{"compound": "Sc₂CS", "space_group": "R3̄m", "method": "r2SCAN", "ratio of bulk to shear moduli (K/G)": 1.35, "speed of sound (longitudinal) [km/s]": 8.50, "transverse acoustic velocity [km/s]": 5.19, "average speed of sound [km/s]": 5.73, "Debye temperature θD [K]": 688, "minimum phonon thermal conductivity [W/mK]": 1.7}
{"compound": "InPd₃Sr₂Ge₄", "space_group": "P4̄m2", "method": "r2SCAN", "bulk modulus B [GPa]": 84}
{"compound": "Pu₃FeBa₄O₁₂", "space_group": "P1̄", "method": "r2SCAN+U", "V/N [Å³ per atom]": 15.9}
{"compound": "Pr2Ru3Ge5", "space_group": "Ibam", "method": "r2SCAN", "N(EF) [per eV per atom]": 0.16}
{"compound": "YSiBO₅", "space_group": "P3₁21", "method": "HSE06", "theoretical electronic band gap [eV]": 6.74}
{"compound": "RuSb₂O₆", "space_group": "P4₂/mnm", "method": "r2SCAN", "bulk modulus B [GPa]": 190}
{"compound": "C₇H₁₁LaN₁₀O₆", "space_group": "I2₁2₁2₁", "method": "r2SCAN+rVV10", "theoretical electronic band gap [eV]": 3.86}
{"compound": "InPt₂Y₅", "space_group": "I4/mcm", "method": "r2SCAN", "mean atoms-in-molecules (AIM) charge on Y [e]": 1.47, "mean atoms-in-molecules (AIM) charge on Pt [e]": -2.45, "mean atoms-in-molecules (AIM) charge on In [e]": -2.40}
{"compound": "KNi2S3", "space_group": "R-3m", "method": "r2SCAN shifted to the HSE06 gap", "ordinary refractive index at 589 nm": 3.20, "refractive index along the c axis at 589 nm": 2.49}
{"compound": "AlCu₃La₂", "space_group": "P6₃/mmc", "method": "r2SCAN", "volume-normalized absorption cross section of a small nanosphere in water (400–700 nm) [μm²/μm³]": 16, "volume-normalized absorption cross section of a small nanosphere in water (700–1350 nm) [μm²/μm³]": 3.5}
{"compound": "Fe₅W₂SiB₂", "space_group": "P4/mbm", "method": "r2SCAN", "N(EF) [per eV per atom]": 0.59}
{"compound": "beta-K2SO4-type ZnCs₂Cl₄", "method": "r2SCAN+rVV10 shifted to the HSE06 gap", "direct absorption onset at α = 1 μm⁻¹ [eV]": 6.26, "theoretical absorption threshold measured from the band-gap energy [eV]": 0.10, "direct absorption onset at α = 10 μm⁻¹ [eV]": 6.95, "589 nm absorption coefficient due to k-conserving transitions [per μm]": 0.00, "maximum theoretical PV efficiency for a 0.5-micrometer-thick absorber (direct absorption only) [%]": 0.0}
{"compound": "ZnCuZr", "space_group": "P6₃/mmc", "method": "r2SCAN", "magnitude of the Cu quadrupole coupling constant [MHz]": 23.9, "highest pure quadrupole resonance frequency of copper [MHz]": 12.0, "Vzz(Zn) [×10²¹ V/m²]": 6.34, "EFG asymmetry parameter η at the Zn site": 0.00, "magnitude of the Zn quadrupole coupling constant [MHz]": 18.7, "highest pure quadrupole resonance frequency of zinc [MHz]": 5.61}
{"compound": "In₄Y₃", "space_group": "R3̄", "method": "r2SCAN", "enthalpy of formation [eV/atom]": -0.58}
{"compound": "CuNbHf", "space_group": "P4/nmm", "method": "r2SCAN", "mean atoms-in-molecules (AIM) charge on Hf [e]": 1.04, "mean atoms-in-molecules (AIM) charge on Nb [e]": -0.29, "mean atoms-in-molecules (AIM) charge on Cu [e]": -0.75}
{"compound": "Y₂Si₂O₇", "space_group": "P2₁/m", "method": "HSE06", "theoretical smallest direct gap [eV]": 7.19, "theoretical band gap with SOC [eV]": 7.07}
{"compound": "Au₂Pt₇Y₃", "space_group": "R3̄m", "method": "r2SCAN", "density of states at the Fermi level with spin-orbit coupling [per eV per atom]": 0.58}
{"compound": "C₉H₁₀N₂O₅", "space_group": "P1̄", "method": "r2SCAN+rVV10", "carbon 2p occupation number per atom": 2.5, "barycentre of the filled part of the C 2p band referenced to the valence band edge Ev [eV]": -4.71, "hydrogen 1s occupation number per atom": 0.6, "barycentre of the filled part of the H 1s band referenced to the valence band edge Ev [eV]": -5.84, "oxygen 2p occupation number per atom": 4.7, "barycentre of the filled part of the O 2p band referenced to the valence band edge Ev [eV]": -3.39}
{"compound": "C₈H₄F₄N₂O", "space_group": "P1̄", "method": "r2SCAN+rVV10", "carbon 2p occupation number per atom": 2.4, "barycentre of the filled part of the C 2p band referenced to the valence band edge Ev [eV]": -6.25, "hydrogen 1s occupation number per atom": 0.6, "barycentre of the filled part of the H 1s band referenced to the valence band edge Ev [eV]": -6.25, "oxygen 2p occupation number per atom": 4.7, "barycentre of the filled part of the O 2p band referenced to the valence band edge Ev [eV]": -3.79}
{"compound": "AgCaSi", "space_group": "P6̄m2", "method": "r2SCAN", "Ca 3d partial density of states at the Fermi level per eV per Ca atom": 0.11, "Ag 4d partial density of states at the Fermi level per eV per Ag atom": 0.035, "Si 3p partial density of states at the Fermi level per eV per Si atom": 0.24}
{"compound": "UBi₆O₁₂", "space_group": "R3̄", "method": "r2SCAN", "valence-band hole effective mass within the ab plane [m_0]": 1.9, "c-axis hole mass mh,c [m_0]": 1.2}
{"compound": "C₆H₁₄N₂O₉", "space_group": "C2/c", "method": "r2SCAN+rVV10", "enthalpy of formation [eV/atom]": -0.80}
{"compound": "SnRh₁₅Ti₄", "space_group": "P4/mmm", "method": "r2SCAN", "R(450 nm) [%]": 69, "R(550 nm) [%]": 64, "R(633 nm) [%]": 66, "R(650 nm) [%]": 66}
{"compound": "MnRuRh4", "space_group": "P4/mmm", "method": "r2SCAN", "remark": "metallic, and in good metals electrons carry most of the heat", "ratio of bulk to shear moduli (K/G)": 1.63, "speed of sound (longitudinal) [km/s]": 6.19, "transverse acoustic velocity [km/s]": 3.60, "average speed of sound [km/s]": 3.99, "Debye temperature θD [K]": 498, "minimum phonon thermal conductivity [W/mK]": 1.3}
{"compound": "V2O5", "space_group": "Pbam", "method": "r2SCAN", "average Bader volume of V [Å^3]": 7.2, "average Bader volume of O [Å^3]": 15.8}
{"compound": "Co₈NbY₃", "space_group": "R3m", "method": "r2SCAN", "μ_Nb [μ_B]": -0.72}
{"compound": "MoNbTi", "space_group": "I4mm", "method": "r2SCAN", "titanium 3d occupation number per atom": 2.8, "centre of gravity of the occupied Ti 3d states with respect to the Fermi energy [eV]": -1.35, "niobium 4d occupation number per atom": 4.3, "centre of gravity of the occupied Nb 4d states with respect to the Fermi energy [eV]": -1.82, "molybdenum 4d occupation number per atom": 5.4, "centre of gravity of the occupied Mo 4d states with respect to the Fermi energy [eV]": -1.88}
{"compound": "Ta₂CdRa₃O₉", "space_group": "P3̄m1", "method": "r2SCAN", "Vzz(Cd) [×10²¹ V/m²]": -2.05, "EFG asymmetry parameter η at the Cd site": 0.00, "Vzz(Ta) [×10²¹ V/m²]": 4.20, "EFG asymmetry parameter η at the Ta site": 0.00, "magnitude of the Ta quadrupole coupling constant [MHz]": 322, "highest pure quadrupole resonance frequency of tantalum [MHz]": 68.9}
{"compound": "InTi₄C", "space_group": "Cmcm", "method": "r2SCAN", "enthalpy of formation [eV/atom]": -0.46}
{"compound": "UYCsSe₅", "space_group": "Cmcm", "method": "r2SCAN+rVV10", "Vzz(Cs) [×10²¹ V/m²]": 5.02, "EFG asymmetry parameter η at the Cs site": 0.75, "magnitude of the Cs quadrupole coupling constant [MHz]": 0.416, "highest pure quadrupole resonance frequency of cesium [MHz]": 0.084, "Vzz(Y) [×10²¹ V/m²]": 4.15, "EFG asymmetry parameter η at the Y site": 0.31}
{"compound": "Sr2AgBr5", "space_group": "C2/c", "method": "r2SCAN+rVV10", "mean atoms-in-molecules (AIM) charge on Ag [e]": 0.50, "mean atoms-in-molecules (AIM) charge on Sr [e]": 1.61, "mean atoms-in-molecules (AIM) charge on Br [e]": -0.74}
{"compound": "CoNi₃Ca₄Si₈O₂₄", "space_group": "P2", "method": "r2SCAN+U", "nickel 3d occupation number per atom": 8.2, "barycentre of the filled part of the Ni 3d band referenced to the valence band edge Ev [eV]": -2.58, "cobalt 3d occupation number per atom": 7.2, "barycentre of the filled part of the Co 3d band referenced to the valence band edge Ev [eV]": -2.12, "silicon 3p occupation number per atom": 0.9, "barycentre of the filled part of the Si 3p band referenced to the valence band edge Ev [eV]": -5.49}